compound; space group; method; lowest principal value of ρ_e-ph at room temperature from r2SCAN with any correction for spin-orbit interaction [μΩ-cm]; weight resistivity due to phonon scattering (T = 300 K) [μΩ cm g/cm³]
ZrAs (zirconium arsenide); Fm-3m, #225; DFT-r2SCAN; 40.35; 273.9